DFT results

Compound, Space group, System, Functional, Remark, Result
FeMo2, -, "(001) film, around 13 Å thick, {110} surface in the parent cubic setting", PBE, -, density of states within about 0.2 eV of the Fermi energy 0.890 states/eV per atom; spin polarization near EF 6.70 %; highest spin moment of any atom 2.321 Bohr magnetons
tetragonal Cu2Sb2Sr, P4/nmm, "(100) facet, t_film = 6.8 Å", optB88-vdW, -, density of states within about 0.2 eV of the Fermi energy 0.419 states/eV per atom
tungsten silicide, -, "(0001) film, thickness of about 9 Å, with substitution of the outermost W by V", PBEsol, -, density of states within about 0.2 eV of the Fermi energy 0.610 states/eV per atom; spin polarization near EF -19.62 %; highest spin moment of any atom 0.698 Bohr magnetons
half-Heusler CuMgSn, -, "(110) facet, t_film = 4.4 Å", PBEsol, doubtful, density of states within about 0.2 eV of the Fermi energy 0.523 states/eV per atom